{"compound": "trigonal Ge1 In1 Te1", "space_group": "No. 156", "method": "r2SCAN+rVV10, harmonic", "lowest phonon frequency at cell-doubling wave vectors from r2SCAN (negative values denote imaginary modes) [cm⁻¹]": 31, "r2SCAN wavenumber of the highest optical mode at Γ excluding the non-analytical term [cm⁻¹]": 138, "r2SCAN frequency of the lowest optical mode at Γ (negative values denote imaginary frequencies) [cm⁻¹]": 64, "average phonon frequency (r2SCAN) [cm⁻¹]": 84, "E_ZPE (r2SCAN) [meV/atom]": 15.6, "upper edge divided by lower edge of the lowest-frequency gap in the r2SCAN phonon spectrum (set to 1 without a gap)": 1}
{"compound": "InSb4Te7", "space_group": "P-3m1", "method": "r2SCAN+rVV10, harmonic", "lowest phonon frequency at cell-doubling wave vectors from r2SCAN (negative values denote imaginary modes) [cm⁻¹]": 11, "r2SCAN wavenumber of the highest optical mode at Γ excluding the non-analytical term [cm⁻¹]": 172, "r2SCAN frequency of the lowest optical mode at Γ (negative values denote imaginary frequencies) [cm⁻¹]": 16, "average phonon frequency (r2SCAN) [cm⁻¹]": 87, "E_ZPE (r2SCAN) [meV/atom]": 16.2, "upper edge divided by lower edge of the lowest-frequency gap in the r2SCAN phonon spectrum (set to 1 without a gap)": 1}
{"compound": "cubic Ag1 S2", "space_group": "No. 205", "method": "r2SCAN+rVV10, harmonic", "lowest phonon frequency at cell-doubling wave vectors from r2SCAN (negative values denote imaginary modes) [cm⁻¹]": 49, "r2SCAN wavenumber of the highest optical mode at Γ excluding the non-analytical term [cm⁻¹]": 549, "r2SCAN frequency of the lowest optical mode at Γ (negative values denote imaginary frequencies) [cm⁻¹]": 68, "average phonon frequency (r2SCAN) [cm⁻¹]": 187, "E_ZPE (r2SCAN) [meV/atom]": 34.7, "upper edge divided by lower edge of the lowest-frequency gap in the r2SCAN phonon spectrum (set to 1 without a gap)": 2.17}
{"compound": "gamma-SeO2", "space_group": "Pmc21", "method": "r2SCAN+rVV10, harmonic", "lowest phonon frequency at cell-doubling wave vectors from r2SCAN (negative values denote imaginary modes) [cm⁻¹]": 17, "r2SCAN wavenumber of the highest optical mode at Γ excluding the non-analytical term [cm⁻¹]": 934, "r2SCAN frequency of the lowest optical mode at Γ (negative values denote imaginary frequencies) [cm⁻¹]": 32, "average phonon frequency (r2SCAN) [cm⁻¹]": 363, "E_ZPE (r2SCAN) [meV/atom]": 67.4, "upper edge divided by lower edge of the lowest-frequency gap in the r2SCAN phonon spectrum (set to 1 without a gap)": 1.38}